Task: estimate the PET-MAD-S 1.6 (machine-learned potential) result for the (010) surface of CaMgAuIn (space group Cmc21) (slab thickness = 10.4 Å).
Answer: surface energy 0.78 J/m²